Computed values

Formula & Symmetry & System & experiment & Functional & Electron effective mass [electron masses] \\
\hline
BPO4 & P1 & -3% biaxial strain in the (001) plane, other dimensions held & - & GGA-PBEsol & 0.86 \\
zinc-blende GaN & F-43m & - & electron mass = 0.15 m_e (zincblende, band edge) & r²SCAN & 0.17 \\